DFT results

1. Y4Co3MnO14 (R-3m): r2SCANh calculated electronic band gap 1.97 eV
2. LiTlS2 (P-3m1, #164): HSE06 calculated electronic band gap 1.53 eV
3. Co2GaTaS6 (P3m1, #156): r2SCAN+rVV10 calculated electronic band gap 0.00 eV
4. UTi (P6/mmm, #191): r2SCAN calculated electronic band gap 0.00 eV